First-principles data

Calculations on PrIrGe2 (Immm) with r²SCAN yield a nearest neighbours (Ir–Ge) of 2.48 Å, a nearest neighbours (Ge–Ge) of 2.52 Å, a nearest neighbours (Pr–Ge) of 3.02 Å and a nearest neighbours (Pr–Ir) of 3.25 Å. With r²SCAN, we obtain for Hf2Ti2Al3 (P6/mmm) a nearest neighbours (Ti–Ti) of 2.41 Å, a nearest neighbours (Al–Al) of 2.62 Å and a nearest neighbours (Hf–Al) of 2.99 Å. With r2SCAN+rVV10, we obtain for Ta2WTe4Se2 (P3m1) a nearest neighbours (W–Se) of 2.59 Å and a nearest neighbours (Ta–Te) of 2.77 Å. With r2SCAN+U, we obtain for CuZrTiO5 (P212121) a nearest neighbours (Ti–O) of 1.85 Å, a nearest neighbours (Cu–O) of 1.93 Å and a nearest neighbours (Zr–O) of 2.09 Å. With r2SCAN+rVV10, we obtain for Cs2LaNpS4 (P-3m1) a nearest neighbours (Np–S) of 2.86 Å, a nearest neighbours (La–S) of 2.90 Å and a nearest neighbours (Cs–S) of 3.50 Å. Calculations on RbCuMn2Cl7 (I-4m2) with r2SCAN+U yield a nearest neighbours (Cu–Cl) of 2.34 Å, a nearest neighbours (Mn–Cl) of 2.44 Å and a nearest neighbours (Rb–Cl) of 3.41 Å. Calculations on PbInCrCl6 (P312) with r2SCAN+U+rVV10 yield a nearest neighbours (Cr–Cl) of 2.37 Å, a nearest neighbours (Pb–Cl) of 2.88 Å and a nearest neighbours (In–Cl) of 3.09 Å. Calculations on La6PdAg5 (Cmmm) with r²SCAN yield a nearest neighbours (La–Pd) of 3.19 Å and a nearest neighbours (La–Ag) of 3.22 Å.